Simulation summary

Task: estimate the PET-OMat-S (machine-learned potential) result for RbPbIBr<sub>2</sub> (space group Cmc2<sub>1</sub>, orthorhombic).
Answer: VRH shear modulus G 6.37 GPa, VRH Young's modulus 16.61 GPa, Poisson's ratio (Voigt–Reuss–Hill average) 0.303, polycrystalline longitudinal sound velocity 2.193 km s⁻¹, isotropic aggregate V<sub>S</sub> 1.166 km s⁻¹ and Debye temperature from elastic wave velocities 112.4 K

Q: What does Stillinger-Weber (force field) give for Cd5Zn2Se2Te5 (space group R3m)?
A: The VRH shear modulus G is 22.51 GPa, the VRH Young's modulus is 58.57 GPa, the C<sub>11</sub> is 82.13 GPa, the C<sub>12</sub> is 34.84 GPa, the C<sub>13</sub> is 30.95 GPa and the C<sub>33</sub> is 83.84 GPa.

Q: What does MACE-MPA-0 (machine-learned potential) give for Rh<sub>3</sub>Ni<sub>5</sub> (space group Cmmm, orthorhombic)?
A: The VRH shear modulus G is 94.64 GPa, the VRH Young's modulus is 247.6 GPa, the Poisson's ratio (Voigt–Reuss–Hill average) is 0.308, the polycrystalline longitudinal sound velocity is 5.803 km s⁻¹, the isotropic aggregate V<sub>S</sub> is 3.057 km s⁻¹ and the Debye temperature from elastic wave velocities is 440.3 K.

Task: estimate the PET-OMAD-S (machine-learned potential) result for RhAl (space group P2<sub>1</sub>3, cubic) (in the unit cell of PdAl).
Answer: VRH shear modulus G 53.05 GPa, VRH Young's modulus 142.0 GPa, C<sub>11</sub> 223.3 GPa, C<sub>12</sub> 108.2 GPa, C<sub>44</sub> 50.24 GPa and Poisson's ratio (Voigt–Reuss–Hill average) 0.339

Task: estimate the DFT-r2SCAN result for CuGaCl3Br (space group P1).
Answer: VRH shear modulus G 7.36 GPa, VRH Young's modulus 17.93 GPa, Poisson's ratio (Voigt–Reuss–Hill average) 0.218, polycrystalline longitudinal sound velocity 2.466 km s⁻¹ and isotropic aggregate V<sub>S</sub> 1.480 km s⁻¹

Q: What does PET-OMAD-S+D3(BJ) (machine-learned potential) give for ordered Ga<sub>0.5</sub>Al<sub>0.5</sub>P (space group C2/m, monoclinic)?
A: The VRH shear modulus G is 39.11 GPa, the VRH Young's modulus is 100.6 GPa, the Poisson's ratio (Voigt–Reuss–Hill average) is 0.286, the Vickers hardness H<sub>V</sub> from an empirical formula is 5.906 GPa, the polycrystalline longitudinal sound velocity is 6.279 km s⁻¹ and the isotropic aggregate V<sub>S</sub> is 3.439 km s⁻¹.

Task: estimate the MACE-MPA-0 (machine-learned potential) result for In<sub>4</sub>PAsSb<sub>2</sub> (space group Amm2, orthorhombic) (at a pressure of 1 GPa).
Answer: VRH shear modulus G 18.12 GPa, VRH Young's modulus 48.60 GPa, Poisson's ratio (Voigt–Reuss–Hill average) 0.341, polycrystalline longitudinal sound velocity 3.748 km s⁻¹, isotropic aggregate V<sub>S</sub> 1.841 km s⁻¹ and Debye temperature from elastic wave velocities 195.1 K

Q: What does PET-OMat-S (machine-learned potential) give for FeCoMn<sub>4</sub> (space group P2<sub>1</sub>/m, monoclinic) (remark: doubtful: it relaxed to a cell whose proportions differ from the given one's by over 8%)?
A: The VRH shear modulus G is 94.06 GPa, the VRH Young's modulus is 225.2 GPa, the Poisson's ratio (Voigt–Reuss–Hill average) is 0.197, the polycrystalline longitudinal sound velocity is 5.457 km s⁻¹, the isotropic aggregate V<sub>S</sub> is 3.352 km s⁻¹ and the Debye temperature from elastic wave velocities is 494.3 K.

Task: estimate the PET-OMat-S (machine-learned potential) result for CuCo3Ni2 (space group Amm2).
Answer: VRH shear modulus G 79.38 GPa, VRH Young's modulus 209.1 GPa, Poisson's ratio (Voigt–Reuss–Hill average) 0.317, polycrystalline longitudinal sound velocity 5.728 km s⁻¹, isotropic aggregate V<sub>S</sub> 2.966 km s⁻¹ and Debye temperature from elastic wave velocities 444.9 K

Task: estimate the MACE-MPA-0 (machine-learned potential) result for Ca<sub>2</sub>Bi<sub>2</sub>S<sub>7</sub> (space group Imma, orthorhombic).
Answer: VRH shear modulus G 17.72 GPa, VRH Young's modulus 48.22 GPa, Poisson's ratio (Voigt–Reuss–Hill average) 0.361, polycrystalline longitudinal sound velocity 4.345 km s⁻¹, isotropic aggregate V<sub>S</sub> 2.026 km s⁻¹ and Debye temperature from elastic wave velocities 231.4 K

Q: What does SevenNet-l3i5 (machine-learned potential) give for InGa<sub>2</sub>Al<sub>2</sub>P<sub>5</sub> (space group C222<sub>1</sub>, orthorhombic)?
A: The VRH shear modulus G is 38.32 GPa, the VRH Young's modulus is 97.50 GPa, the highest Gamma-point phonon wavenumber of the calculated cell is 423.5 cm⁻¹, the ΔE relative to the I-4m2 configuration is -8.322 meV atom⁻¹, the Poisson's ratio (Voigt–Reuss–Hill average) is 0.272 and the Vickers hardness H<sub>V</sub> from an empirical formula is 5.786 GPa.

Task: estimate the CHGNet 0.3.0 (machine-learned potential) result for NiGeO3 (space group Cmcm).
Answer: VRH shear modulus G 56.76 GPa, VRH Young's modulus 152.6 GPa, Poisson's ratio (Voigt–Reuss–Hill average) 0.344, polycrystalline longitudinal sound velocity 6.190 km s⁻¹, isotropic aggregate V<sub>S</sub> 3.019 km s⁻¹ and Debye temperature from elastic wave velocities 475.7 K

Q: What does MACE-MPA-0 (machine-learned potential) give for In<sub>5</sub>N<sub>4</sub>Sb (space group R3m, rhombohedral)?
A: The VRH shear modulus G is 20.81 GPa, the VRH Young's modulus is 55.12 GPa, the C<sub>11</sub> is 118.5 GPa, the C<sub>12</sub> is 59.71 GPa, the C<sub>13</sub> is 17.36 GPa and the C<sub>33</sub> is 73.93 GPa.

Q: What does SevenNet-0 (machine-learned potential) give for PdPt<sub>2</sub>Al (space group P4/mmm, tetragonal)?
A: The VRH shear modulus G is 47.91 GPa, the VRH Young's modulus is 132.5 GPa, the C<sub>11</sub> is 237.8 GPa, the C<sub>12</sub> is 160.7 GPa, the C<sub>13</sub> is 167.5 GPa and the C<sub>33</sub> is 227.8 GPa.

Task: estimate the SevenNet-0 (machine-learned potential) result for YAuPb (space group P6<sub>3</sub>/mmc, hexagonal) (remark: doubtful: it relaxed to a cell whose proportions differ from the given one's by over 8%).
Answer: VRH shear modulus G 17.10 GPa, VRH Young's modulus 47.50 GPa, C<sub>11</sub> 111.4 GPa, C<sub>12</sub> 85.00 GPa, C<sub>13</sub> 50.38 GPa and C<sub>33</sub> 77.70 GPa

Q: What does PET-OMat-S (machine-learned potential) give for Ni<sub>4</sub>PdAl<sub>3</sub> (space group P4/mmm, tetragonal)?
A: The VRH shear modulus G is 70.12 GPa, the VRH Young's modulus is 184.4 GPa, the C<sub>11</sub> is 253.5 GPa, the C<sub>12</sub> is 98.43 GPa, the C<sub>13</sub> is 147.5 GPa and the C<sub>33</sub> is 200.0 GPa.

Task: estimate the SevenNet-0 (machine-learned potential) result for Mn<sub>4</sub>HgO<sub>5</sub> (space group I4/m, tetragonal).
Answer: VRH shear modulus G 40.95 GPa, VRH Young's modulus 110.8 GPa, C<sub>11</sub> 149.6 GPa, C<sub>12</sub> 83.84 GPa, C<sub>13</sub> 126.3 GPa and C<sub>33</sub> 239.2 GPa

Task: estimate the rev-vdW-DF2 result for HgSiS (space group P3m1, trigonal).
Answer: VRH shear modulus G 8.51 GPa, VRH Young's modulus 22.82 GPa, C<sub>11</sub> 72.62 GPa, C<sub>12</sub> 15.70 GPa and C<sub>13</sub> 8.33 GPa

Q: What does SevenNet-l3i5 (machine-learned potential) give for InAlPAs (space group P3m1, trigonal)?
A: The VRH shear modulus G is 32.25 GPa, the VRH Young's modulus is 82.48 GPa, the C<sub>11</sub> is 105.3 GPa, the C<sub>12</sub> is 39.07 GPa, the C<sub>13</sub> is 36.48 GPa and the C<sub>33</sub> is 126.0 GPa.

Task: estimate the SG4 result for Ti<sub>6</sub>Ga<sub>2</sub>O (space group Fm-3m, cubic).
Answer: VRH shear modulus G 59.75 GPa, VRH Young's modulus 157.9 GPa, C<sub>11</sub> 184.9 GPa, C<sub>12</sub> 128.2 GPa, C<sub>44</sub> 97.93 GPa and Poisson's ratio (Voigt–Reuss–Hill average) 0.321

Q: What does rVV10 give for C<sub>18</sub>H<sub>14</sub>N<sub>2</sub>O<sub>2</sub>Se<sub>2</sub> (space group P2<sub>1</sub>/c, monoclinic)?
A: The VRH shear modulus G is 5.89 GPa, the VRH Young's modulus is 15.84 GPa and the Poisson's ratio (Voigt–Reuss–Hill average) is 0.345.

Q: What does MACE-MPA-0 (machine-learned potential) give for MnLa2C2 (space group I4/mmm)?
A: The VRH shear modulus G is 45.45 GPa, the VRH Young's modulus is 113.6 GPa, the C<sub>11</sub> is 108.0 GPa, the C<sub>12</sub> is 45.42 GPa, the C<sub>13</sub> is 52.08 GPa and the C<sub>33</sub> is 192.1 GPa.

Task: estimate the PET-OMat-S (machine-learned potential) result for Cu<sub>2</sub>AuSn (space group P4/mmm, tetragonal).
Answer: VRH shear modulus G 20.06 GPa, VRH Young's modulus 56.56 GPa, Poisson's ratio (Voigt–Reuss–Hill average) 0.409, polycrystalline longitudinal sound velocity 3.392 km s⁻¹, isotropic aggregate V<sub>S</sub> 1.328 km s⁻¹ and Debye temperature from elastic wave velocities 177.3 K

Q: What does PET-OMat-S (machine-learned potential) give for CaLaMg<sub>4</sub>Cu<sub>4</sub> (space group P-1, triclinic)?
A: The VRH shear modulus G is 19.01 GPa, the VRH Young's modulus is 50.28 GPa, the Poisson's ratio (Voigt–Reuss–Hill average) is 0.323, the polycrystalline longitudinal sound velocity is 4.227 km s⁻¹, the isotropic aggregate V<sub>S</sub> is 2.163 km s⁻¹ and the Debye temperature from elastic wave velocities is 258.7 K.